Computed values

1. Na2AgPaBr8 in P2/m: r²SCAN+rVV10 Vzz at the Pa nucleus 4.21 ×10²¹ V/m², EFG asymmetry parameter η at the Pa site 0.54
2. Hf2VPd4As4 in Pm: DFT (r2SCAN) Vzz at the V nucleus 0.76 ×10²¹ V/m², EFG asymmetry parameter η at the V site 0.84, modulus of the vanadium nuclear quadrupole coupling e²Qq/h 0.954 MHz, max. NQR freq. (V) 0.189 MHz
3. PbCuP2O7 in P2_1/c: r²SCAN+U Vzz at the Pb nucleus -10.5 ×10²¹ V/m², EFG asymmetry parameter η at the Pb site 0.24, Vzz at the Cu nucleus -18.5 ×10²¹ V/m², EFG asymmetry parameter η at the Cu site 0.06, modulus of the copper nuclear quadrupole coupling e²Qq/h 98.6 MHz, max. NQR freq. (Cu) 49.4 MHz
4. α-LiNbWO6: DFT (r2SCAN) Vzz at the Li nucleus -0.173 ×10²¹ V/m², EFG asymmetry parameter η at the Li site 0.40, modulus of the lithium nuclear quadrupole coupling e²Qq/h 0.167 MHz, max. NQR freq. (Li) 0.086 MHz, Vzz at the Nb nucleus -3.06 ×10²¹ V/m², EFG asymmetry parameter η at the Nb site 0.65
5. CrCoB3 in Cmcm: DFT (r2SCAN) Vzz at the Cr nucleus -0.72 ×10²¹ V/m², EFG asymmetry parameter η at the Cr site 0.12, modulus of the chromium nuclear quadrupole coupling e²Qq/h 2.62 MHz, max. NQR freq. (Cr) 1.31 MHz, Vzz at the Co nucleus 1.29 ×10²¹ V/m², EFG asymmetry parameter η at the Co site 0.64
6. CaMgIr in Pnma: DFT (r2SCAN) Vzz at the Ca nucleus 1.08 ×10²¹ V/m², EFG asymmetry parameter η at the Ca site 0.01, modulus of the calcium nuclear quadrupole coupling e²Qq/h 1.07 MHz, max. NQR freq. (Ca) 0.228 MHz, Vzz at the Mg nucleus -0.60 ×10²¹ V/m², EFG asymmetry parameter η at the Mg site 0.18
7. CeI2F in P6_3/mmc: r²SCAN+rVV10 Vzz at the I nucleus 7.65 ×10²¹ V/m², EFG asymmetry parameter η at the I site 0.09, modulus of the iodine nuclear quadrupole coupling e²Qq/h 127 MHz, max. NQR freq. (I) 38.1 MHz, Vzz at the F nucleus -5.51 ×10²¹ V/m², EFG asymmetry parameter η at the F site 0.03
8. C9H8INO2S in P-1: r²SCAN+rVV10 Vzz at the N nucleus -7.76 ×10²¹ V/m², EFG asymmetry parameter η at the N site 0.25, modulus of the nitrogen nuclear quadrupole coupling e²Qq/h 3.83 MHz, max. NQR freq. (N) 3.11 MHz, Vzz at the S nucleus 16.7 ×10²¹ V/m², EFG asymmetry parameter η at the S site 0.44
9. Mg3AgGa4 in Immm: DFT (r2SCAN) Vzz at the Ag nucleus 9.01 ×10²¹ V/m², EFG asymmetry parameter η at the Ag site 0.54, Vzz at the Ga nucleus 6.00 ×10²¹ V/m², EFG asymmetry parameter η at the Ga site 0.82, modulus of the gallium nuclear quadrupole coupling e²Qq/h 24.8 MHz, max. NQR freq. (Ga) 13.7 MHz
10. LaHo2TaO7 in Cmcm: DFT (r2SCAN) Vzz at the La nucleus 17.9 ×10²¹ V/m², EFG asymmetry parameter η at the La site 0.65, modulus of the lanthanum nuclear quadrupole coupling e²Qq/h 88.9 MHz, max. NQR freq. (La) 18.2 MHz, Vzz at the Ta nucleus 30.5 ×10²¹ V/m², EFG asymmetry parameter η at the Ta site 0.23
11. SrCu2Ge2 in P4/nmm: DFT (r2SCAN) Vzz at the Sr nucleus 2.01 ×10²¹ V/m², EFG asymmetry parameter η at the Sr site 0.00, modulus of the strontium nuclear quadrupole coupling e²Qq/h 14.9 MHz, max. NQR freq. (Sr) 2.48 MHz
12. Zr(SO4)2 in Pnma: DFT (r2SCAN) Vzz at the Zr nucleus -4.16 ×10²¹ V/m², EFG asymmetry parameter η at the Zr site 0.79, modulus of the zirconium nuclear quadrupole coupling e²Qq/h 17.7 MHz, max. NQR freq. (Zr) 4.85 MHz
13. Ag3CrTi3S8 in R-3m: DFT (r2SCAN) Vzz at the Ag nucleus -3.11 ×10²¹ V/m², EFG asymmetry parameter η at the Ag site 0.26, Vzz at the Cr nucleus -1.74 ×10²¹ V/m², EFG asymmetry parameter η at the Cr site 0.00, modulus of the chromium nuclear quadrupole coupling e²Qq/h 6.29 MHz, max. NQR freq. (Cr) 3.15 MHz
14. La2CoIr3As4 in P-4m2: DFT (r2SCAN) Vzz at the La nucleus -1.47 ×10²¹ V/m², EFG asymmetry parameter η at the La site 0.57, modulus of the lanthanum nuclear quadrupole coupling e²Qq/h 7.31 MHz, max. NQR freq. (La) 1.51 MHz, Vzz at the Co nucleus -3.34 ×10²¹ V/m², EFG asymmetry parameter η at the Co site 0.00
15. CsYIn2Br6 in R3: r²SCAN+rVV10 Vzz at the Cs nucleus 7.20 ×10²¹ V/m², EFG asymmetry parameter η at the Cs site 0.00, modulus of the cesium nuclear quadrupole coupling e²Qq/h 0.597 MHz, max. NQR freq. (Cs) 0.128 MHz, Vzz at the Y nucleus -0.52 ×10²¹ V/m², EFG asymmetry parameter η at the Y site 0.00
16. Ca5Y3S8 in R-3m: DFT (r2SCAN) Vzz at the Y nucleus 0.09 ×10²¹ V/m², EFG asymmetry parameter η at the Y site 0.90
17. K3CeAc2O6 in C2/m: r²SCAN+U Vzz at the Ac nucleus 44.5 ×10²¹ V/m², EFG asymmetry parameter η at the Ac site 0.02
18. FeSc2SnO6 in P1: r²SCAN+U Vzz at the Fe nucleus 16.9 ×10²¹ V/m², EFG asymmetry parameter η at the Fe site 0.10, Vzz at the Sn nucleus 3.36 ×10²¹ V/m², EFG asymmetry parameter η at the Sn site 0.43
19. AlSnO3 in P-31m: DFT (r2SCAN) Vzz at the Al nucleus 0.32 ×10²¹ V/m², EFG asymmetry parameter η at the Al site 0.00, modulus of the aluminum nuclear quadrupole coupling e²Qq/h 1.15 MHz, max. NQR freq. (Al) 0.344 MHz, Vzz at the Sn nucleus -8.82 ×10²¹ V/m², EFG asymmetry parameter η at the Sn site 0.00
20. CrMoO4 in I4_1md: r²SCAN+U Vzz at the Cr nucleus 1.45 ×10²¹ V/m², EFG asymmetry parameter η at the Cr site 0.27, modulus of the chromium nuclear quadrupole coupling e²Qq/h 5.26 MHz, max. NQR freq. (Cr) 2.66 MHz, Vzz at the Mo nucleus 5.22 ×10²¹ V/m², EFG asymmetry parameter η at the Mo site 0.33
21. Mn6C2N in P-31m: DFT (r2SCAN) Vzz at the Mn nucleus -1.20 ×10²¹ V/m², EFG asymmetry parameter η at the Mn site 0.62, modulus of the manganese nuclear quadrupole coupling e²Qq/h 9.61 MHz, max. NQR freq. (Mn) 2.71 MHz, Vzz at the C nucleus 0.13 ×10²¹ V/m², EFG asymmetry parameter η at the C site 0.00
22. ScInTeSe in R3m: r²SCAN+rVV10 Vzz at the Sc nucleus 0.007 ×10²¹ V/m², EFG asymmetry parameter η at the Sc site 0.00, modulus of the scandium nuclear quadrupole coupling e²Qq/h 0.038 MHz, max. NQR freq. (Sc) 0.008 MHz, Vzz at the In nucleus -3.34 ×10²¹ V/m², EFG asymmetry parameter η at the In site 0.00
23. Rb3Na(SeO3)2 in P-3m1: DFT (r2SCAN) Vzz at the Na nucleus -0.076 ×10²¹ V/m², EFG asymmetry parameter η at the Na site 0.00, modulus of the sodium nuclear quadrupole coupling e²Qq/h 0.192 MHz, max. NQR freq. (Na) 0.096 MHz, Vzz at the Se nucleus -32.2 ×10²¹ V/m², EFG asymmetry parameter η at the Se site 0.00
24. Pt3Cu2Ag in P-3m1: DFT (r2SCAN) Vzz at the Cu nucleus -2.65 ×10²¹ V/m², EFG asymmetry parameter η at the Cu site 0.00, modulus of the copper nuclear quadrupole coupling e²Qq/h 14.1 MHz, max. NQR freq. (Cu) 7.05 MHz, Vzz at the Ag nucleus -4.28 ×10²¹ V/m², EFG asymmetry parameter η at the Ag site 0.00
25. Ni5CrO4(BO3)2 in Pmc2_1: r²SCAN+U Vzz at the Cr nucleus 3.98 ×10²¹ V/m², EFG asymmetry parameter η at the Cr site 0.51, modulus of the chromium nuclear quadrupole coupling e²Qq/h 14.4 MHz, max. NQR freq. (Cr) 7.53 MHz
26. LaY2P3 in Immm: DFT (r2SCAN) Vzz at the La nucleus -3.51 ×10²¹ V/m², EFG asymmetry parameter η at the La site 0.18, modulus of the lanthanum nuclear quadrupole coupling e²Qq/h 17.5 MHz, max. NQR freq. (La) 3.73 MHz, Vzz at the Y nucleus 1.58 ×10²¹ V/m², EFG asymmetry parameter η at the Y site 0.04
27. Mn2VAl in P4/mmm: DFT (r2SCAN) Vzz at the Mn nucleus -1.61 ×10²¹ V/m², EFG asymmetry parameter η at the Mn site 0.85, modulus of the manganese nuclear quadrupole coupling e²Qq/h 12.8 MHz, max. NQR freq. (Mn) 3.47 MHz, Vzz at the V nucleus -0.25 ×10²¹ V/m², EFG asymmetry parameter η at the V site 0.00
28. Sc2Ru5SnB2 in P4/mbm: DFT (r2SCAN) Vzz at the Sc nucleus -2.07 ×10²¹ V/m², EFG asymmetry parameter η at the Sc site 0.82, modulus of the scandium nuclear quadrupole coupling e²Qq/h 11.0 MHz, max. NQR freq. (Sc) 2.19 MHz, Vzz at the Sn nucleus 11.2 ×10²¹ V/m², EFG asymmetry parameter η at the Sn site 0.00
29. Ba2Pt3SnO12 in Cm: DFT (r2SCAN) Vzz at the Sn nucleus 6.58 ×10²¹ V/m², EFG asymmetry parameter η at the Sn site 0.12
30. LaAt2Br in Cmcm: r²SCAN+rVV10 Vzz at the La nucleus -5.60 ×10²¹ V/m², EFG asymmetry parameter η at the La site 0.35, modulus of the lanthanum nuclear quadrupole coupling e²Qq/h 27.9 MHz, max. NQR freq. (La) 5.90 MHz, Vzz at the At nucleus 17.0 ×10²¹ V/m², EFG asymmetry parameter η at the At site 0.70
31. sulvanite-type Cu3TaTe4: r²SCAN+rVV10 Vzz at the Cu nucleus -1.90 ×10²¹ V/m², EFG asymmetry parameter η at the Cu site 0.00, modulus of the copper nuclear quadrupole coupling e²Qq/h 10.1 MHz, max. NQR freq. (Cu) 5.07 MHz, Vzz at the Ta nucleus 0.00 ×10²¹ V/m², Vzz at the Te nucleus -11.9 ×10²¹ V/m²
32. La2RhBi4 in P-4m2: r²SCAN+rVV10 Vzz at the La nucleus 3.18 ×10²¹ V/m², EFG asymmetry parameter η at the La site 0.63, modulus of the lanthanum nuclear quadrupole coupling e²Qq/h 15.8 MHz, max. NQR freq. (La) 3.25 MHz, Vzz at the Rh nucleus 4.20 ×10²¹ V/m², EFG asymmetry parameter η at the Rh site 0.00